Crystal & Space group & System & Method & Remark & Result \\
\hline
antifluorite Na$_2$S & - & - & HSE06 hybrid DFT & - & calculated band gap 3.55 eV \\
Sn$_2$Ca$_3$O$_7$ & Cmc2$_1$ & - & G0W0 with spin-orbit coupling & - & calculated band gap 5.06 eV \\
Bi$_3$LuO$_6$ & R$\bar{3}$ & - & HSE06 hybrid DFT & - & calculated band gap 3.45 eV \\
AuCu$_7$ & Fm$\bar{3}$m & - & r2SCAN meta-GGA & - & density 10.81 g/cm3; energy relative to competing phases 25 meV/atom; atomisation energy per atom 3.83 eV/atom; density of states at the Fermi level 0.28 per eV per atom \\
Sn$_7$Be$_8$TiAs$_{16}$ & I$\bar{4}$ & - & r²SCANh & - & ΔE$_f$ -0.27 eV/atom \\
AlInAg$_2$Se$_4$ & I$\bar{4}$ & - & r²SCAN+rVV10 & - & shear modulus 14 GPa; Young's modulus 38 GPa \\
BeSiAs2 & Pna21 & (110) surface & r²SCAN+rVV10 & may be polar & surface energy 1.09 J m⁻² \\
LaAg2Si2 & I4/mmm & - & r2SCAN meta-GGA & - & specific surface energy of the easiest face in its most favourable termination 1.14 J m⁻²; work function of the most stable termination of the lowest-energy surface 4.02 eV \\
Ga8Ta7VF48 & P1 & - & r2SCAN meta-GGA & - & maximum on-site magnetic moment 0.77 Bohr magnetons; net magnetization 0.02 T \\
Ni$_3$HfSi$_2$ & C2/m & (100) facet & r2SCAN meta-GGA & - & r2SCAN molecular adsorption energy of H$_2$O -1.23 eV \\
TbLa$_3$ & I4/mmm & (100) facet & r2SCAN meta-GGA & - & surface energy 0.78 J m⁻² \\
Be$_2$ZnTe$_3$ & Imm2 & - & r²SCAN+rVV10 & - & ΔE$_f$ -0.48 eV/atom \\